When Ca₄Mg₅Sc (1 1 0) (P4/mmm) (film 5.4 angstroms in thickness) is calculated with r2SCAN, the γ_surf is 0.66 J m⁻².
We ran HSE06 on NiCu₄Al₅ (1 0 1) (P4/mmm) (film 5.8 angstroms in thickness) (remark: doubtful: it includes the strain energy of another functional's geometry) and found that its γ_surf is 1.51 J m⁻².
We ran PET-OMat-S (machine-learned potential) on PdZnIn₄ (1 0 1) (P4/mmm) (film 7.4 angstroms in thickness) and found that its γ_surf is 0.47 J m⁻².
We ran r2SCAN on Cu₂HgSiSe₂Te₂ (1 1 0) (Fmm2) (film 5.9 angstroms in thickness) and found that its γ_surf is 0.34 J m⁻².
When Mg₂YAu (1 1 0) (Cmcm) (film 12.1 angstroms in thickness) is calculated with optB86b-vdW (remark: doubtful: it includes the strain energy of another functional's geometry), the γ_surf is 1.22 J m⁻².
When Li₂ZnSiS₄ (1 0 0) (I4̄) (film 11.1 angstroms in thickness) is calculated with r2SCAN, the γ_surf is 0.62 J m⁻².
We ran HSE06 on the (0001) surface of MnCo3 (R-3m) (9.9 Å film) (remark: doubtful: it includes the strain energy of another functional's geometry) and found that its γ_surf is 1.74 J m⁻².
When NH₄At (1 1 0) (P4̄3m) (film 9.2 angstroms in thickness) is calculated with r2SCAN, the γ_surf is 0.15 J m⁻².
When the (11-20) surface of In3GaPSb3 (R3m) (8.8 Å film) is calculated with PBEsol, the γ_surf is 0.44 J m⁻².
When Ga₂AlAsTe₃ (0 1 0) (Cm) (film 8.2 angstroms in thickness) is calculated with PBEsol, the γ_surf is 0.38 J m⁻².
When BaPdGeSi₂ (1 0 0) (I4mm) (film 4.4 angstroms in thickness) is calculated with rev-vdW-DF2, the γ_surf is 0.92 J m⁻².
We ran r2SCAN on Sr₂CuGa (112̄0) (R3m) (film 8.7 angstroms in thickness) and found that its γ_surf is 0.67 J m⁻².
We ran PET-OMAD-S (machine-learned potential) on Ti₂NbAl₃ (101̄0) (P3̄m1) (film 7.8 angstroms in thickness) and found that its γ_surf is 2.03 J m⁻².
We ran MACE-MPA-0 (machine-learned potential) on Fe₂Co₂Ni (112̄0) (R3m) (film 4.9 angstroms in thickness) and found that its γ_surf is 2.29 J m⁻².
We ran PBEsol on PtCuAl (112̄0) (P3̄m1) (film 6.4 angstroms in thickness) and found that its γ_surf is 1.56 J m⁻².
We ran PBEsol on HfSeTe (1 0 0) (F4̄3m) (film 9.7 angstroms in thickness) (remark: doubtful: the cell's symmetry or starting geometry may have kept it from a lower structure) and found that its γ_surf is 0.78 J m⁻².